Q: What does RPBE//r2SCAN+rVV10 give for the etch step (*N)SiF3 + HF(g) + NH3(g) → *NH + NH3(g) + SiF4(g) (HF breaking the last Si-N back bond, with NH3 as the proton's relay; once the site has reacted with 2 HF) on non-crystalline Si3N4 with surface concentrations [NH2] = 4.3 nm⁻² and [NH] = 4.3 nm⁻² (reacting Si initially has nearest neighbors F at 1.58, 1.58 and 1.58 Å and N at 1.67 Å and loses its bond to the one at 1.67 Å, 1.16 nm² cell) (remark: r2SCAN+rVV10 missed its lab check on barriers; its edge-sharing tetrahedra may be unusually reactive; one patch of a glass that a learned potential made; one site of one small amorphous model; the surface is metastable, as it has a lower form)?
A: The activation energy E_a with respect to the adsorbed reactant state is 0.82 eV, the E_TS (relative to separated reactants) is 0.38 eV, the transition-state energy relative to the adsorbed products is 0.67 eV and the overall E_a (max. rise from any state to a later one, incl. desorption) is 0.82 eV.

Task: estimate the LAK + Landauer transport result for Zn at the Σ7 (321)[-111] symmetric tilt grain boundary in fcc Cu (substituting for Cu, 4.18 solute atoms per nm²) (remark: the same calculation in r2SCAN missed its lab check on pure metals' clean boundaries; may not be converged).
Answer: increase in resistance-area product over the clean boundary -0.023 fΩ m², resistance–area product (RA) 0.139 fΩ m², average probability of electron reflection 13.7 % and specific Landauer conductance (per unit area) 0.9855 ×10¹⁵ S/m²